C₁₆H₆S₆ (C2/c), at 1 gigapascals; HSE06+D3(BJ); computed minimum direct energy gap: 2.333 eV; direction-averaged hole mass mh (harmonic mean): 1.105 mₑ
TeS (P1); BLYP; computed minimum direct energy gap: 0.788 eV
K₃Mg₂F₇ (I4/mmm); evGW@r²SCAN; computed minimum direct energy gap: 12.46 eV; median of the energy distribution of optical transitions: 24.18 eV
ordered Zn₀.₂Hg₀.₈S₀.₄Se₀.₆ (Imm2); HSE06; computed minimum direct energy gap: 0.373 eV
InBiSSe₂ (P3m1); HSE06; computed minimum direct energy gap: 1.348 eV
ordered ZnSe₀.₂Te₀.₈ (Cm), +1% [001] uniaxial strain; HSE06; computed minimum direct energy gap: 2.057 eV
CaIn₂SiO₆ (Cc), at 4 gigapascals; optPBE-vdW; computed minimum direct energy gap: 2.439 eV
BI₃ (P6₃/m), at 8 gigapascals; TASK; computed minimum direct energy gap: 2.589 eV
CsPdC₂N₂Br (I4/mmm), at 2 gigapascals; HSE06; computed minimum direct energy gap: 2.546 eV
21H-SiC (P3m1), +1% biaxial strain in the (0001) plane; r²SCAN+D3(BJ); computed minimum direct energy gap: 3.124 eV [lab value: unstrained SiC (3C, F-43m): smallest direct gap = 5.8 eV (X5v-X1c critical point transition, assigned with band calculation, reflectivity)]
ordered Cd₀.₅Zn₀.₅Te (Pna2₁); HSE06; computed minimum direct energy gap: 1.821 eV
BaAgPSe₄ (I4̄), fixed BaAgPS₄ cell; HSE06; computed minimum direct energy gap: 2.335 eV; median of the energy distribution of optical transitions: 6.369 eV
Li2NaTa3O9 (P-3m1); HSE06; computed minimum direct energy gap: 3.871 eV
SbAsTe3 (P21/m); r2SCAN; computed minimum direct energy gap: 0.622 eV
ScO2 (C2/m), +2.4% biaxial strain in the (001) plane, other dimensions held; AM05; computed minimum direct energy gap: 3.400 eV
C₉H₈BrNO₂ (P1̄), at 2 gigapascals; HSE06+D3; computed minimum direct energy gap: 2.675 eV; direction-averaged hole mass mh (harmonic mean): 1.255 mₑ
zircon-type LuVO₄ (I4₁/amd); DD-PBE0; computed minimum direct energy gap: 4.940 eV [lab value: band gap = 3.8 eV (single crystal)]
BeSe2 (Pnnm), at 2 GPa; PBE0; computed minimum direct energy gap: 2.021 eV
Rb₂ZrI₃Br₃ (R3̄m); HSE06; computed minimum direct energy gap: 2.986 eV
RbCaLuF₆ (P6̄); PBE0-1/3; computed minimum direct energy gap: 11.34 eV
wurtzite MgTe, shear strain of +5.4% between the [11̄00] and [112̄0] directions; TASK; computed minimum direct energy gap: 4.659 eV [lab value: unstrained MgTe (β, wurtzite, P63mc): band gap = 3.49 eV (direct)]
Rb₂SiSb₂ (Ibam), +1% isotropic strain within the (010) plane; HSE06; computed minimum direct energy gap: 1.436 eV; strain energy Es: 1.082 meV per atom; direction-averaged in-plane stress σip (positive for tension): 0.430 GPa
Mg₂Zn₅S₅Se₂ (Cm); AM05; computed minimum direct energy gap: 1.965 eV
C20H8Se2 (P21/c); HSE06+D3; computed minimum direct energy gap: 2.573 eV; direction-averaged hole mass mh (harmonic mean): 3.392 mₑ